DFT results

Q: What does r2SCAN meta-GGA give for K$_2$PbSnO$_4$ (potassium lead tin oxide) [P-6m2, no. 187] (remark: doubtful)?
A: The reciprocal of the direction-averaged inverse hole effective mass is 8.730 m₀.

Q: What does rev-vdW-DF2 give for InGeS$_3$ [C2/m, no. 12] (remark: doubtful)?
A: The reciprocal of the direction-averaged inverse hole effective mass is 0.684 m₀.

Q: What does WC give for Ca$_2$ScBiO$_6$ (calcium scandium bismuth oxide) [R-3, no. 148]?
A: The reciprocal of the direction-averaged inverse hole effective mass is 1.492 m₀.

Q: What does r2SCAN meta-GGA give for RbKC2 [Cc] (remark: doubtful)?
A: The reciprocal of the direction-averaged inverse hole effective mass is 5.230 m₀.

Q: What does revTPSS give for NaHg$_2$GaS$_4$ (sodium mercury gallium sulfide) [I-42m, no. 121] (+2.25% biaxial strain in the (001) plane)?
A: The reciprocal of the direction-averaged inverse hole effective mass is 0.333 m₀, the total energy per atom referenced to zero strain is 2.476 meV per atom and the mean in-plane stress σ$_∥$ (positive = tensile) is 0.710 GPa.

Task: estimate the r2SCAN meta-GGA result for Sn$_2$MgO$_3$ (tin magnesium oxide) [Pmn2$_1$, no. 31] (+1% biaxial strain in the (001) plane).
Answer: reciprocal of the direction-averaged inverse hole effective mass 0.606 m₀, median optical transition energy 4.426 eV, total energy per atom referenced to zero strain 0.528 meV per atom and mean in-plane stress σ$_∥$ (positive = tensile) 0.597 GPa

Task: estimate the TASK result for SrY$_2$Se$_4$ (strontium yttrium selenide) [P2/m, no. 10].
Answer: reciprocal of the direction-averaged inverse hole effective mass 0.700 m₀

Q: What does r2SCAN meta-GGA give for ZrAg$_2$Ba$_2$Se$_4$S [Cm, no. 8]?
A: The reciprocal of the direction-averaged inverse hole effective mass is 0.410 m₀.

Task: estimate the rev-vdW-DF2 result for SiSe$_2$ [Ibam, no. 72] (-0.75% uniaxial strain along [100]) (remark: doubtful: it relaxed to a cell whose proportions differ from the given one's by over 8%).
Answer: reciprocal of the direction-averaged inverse hole effective mass 1.210 m₀, total energy per atom referenced to zero strain 0.053 meV per atom and σ$_{uniaxial}$ (tensile > 0) -0.053 GPa

Task: estimate the WC result for 15R-ZnS [R3m].
Answer: reciprocal of the direction-averaged inverse hole effective mass 0.409 m₀
In experiments on ZnS (phase not stated), the hole mass is 0.58 m_e.

Task: estimate the TASK result for CdAlSbS [R3m].
Answer: reciprocal of the direction-averaged inverse hole effective mass 0.266 m₀

Task: estimate the r²SCAN+D3(BJ) result for C$_{14}$N$_2$H$_6$SeO [P1, no. 1] (remark: doubtful).
Answer: reciprocal of the direction-averaged inverse hole effective mass 0.497 m₀

Task: estimate the rVV10 result for C4H12Sb10S8 [P-1] (at 2 GPa).
Answer: reciprocal of the direction-averaged inverse hole effective mass 3.011 m₀

Task: estimate the GGA-PBEsol result for WO$_3$ (tungsten oxide) [P-42$_1$m, no. 113] (+1.5% shear strain between [110] and [001]) (remark: doubtful).
Answer: reciprocal of the direction-averaged inverse hole effective mass 1.669 m₀

Q: What does rVV10 give for C$_{10}$HgMn$_2$O$_{10}$ [P-1, no. 2] (at 3 GPa)?
A: The reciprocal of the direction-averaged inverse hole effective mass is 3.147 m₀.

Q: What does GGA-PBEsol give for NaBiW$_2$S$_8$ (sodium bismuth tungsten sulfide) [C2/m, no. 12] (remark: doubtful)?
A: The reciprocal of the direction-averaged inverse hole effective mass is 1.112 m₀.

Task: estimate the GGA-PBEsol result for BaHfP2O8 [P-3m1] (remark: doubtful).
Answer: reciprocal of the direction-averaged inverse hole effective mass 2.019 m₀

Q: What does GGA-PBEsol give for Rb$_3$TcO$_4$ (rubidium technetium oxide) [I-42m, no. 121] (-2% uniaxial strain along [100]) (remark: doubtful)?
A: The reciprocal of the direction-averaged inverse hole effective mass is 5.330 m₀.

Q: What does GGA-PBEsol give for Li$_{14}$P$_2$N$_6$O$_3$ [P-3, no. 147] (-2.4% biaxial strain in the (0001) plane) (remark: doubtful)?
A: The reciprocal of the direction-averaged inverse hole effective mass is 2.140 m₀.

Q: What does r²SCAN+rVV10 give for CBr$_4$ phase II (at 2 GPa)?
A: The reciprocal of the direction-averaged inverse hole effective mass is 4.157 m₀.

Q: What does MS0 give for In$_5$GaAlN$_7$ (indium gallium aluminum nitride) [R3m, no. 160] (-0.5% uniaxial strain along [0001]) (remark: doubtful)?
A: The reciprocal of the direction-averaged inverse hole effective mass is 0.657 m₀.

Q: What does GLLB-SC give for spinel Ga$_2$ZnO$_4$ [Fd-3m, no. 227] (+0.8% uniaxial strain along [001]) (remark: doubtful)?
A: The reciprocal of the direction-averaged inverse hole effective mass is 1.693 m₀.

Task: estimate the GGA-PBEsol result for YTaO4 [P-4m2] (on the lattice of BiTaO4).
Answer: reciprocal of the direction-averaged inverse hole effective mass 1.671 m₀

Q: What does GGA-PBEsol give for hexagonal LiO [P63/mmc] (+1.5% uniaxial strain along [1-100]) (remark: doubtful)?
A: The reciprocal of the direction-averaged inverse hole effective mass is 2.275 m₀.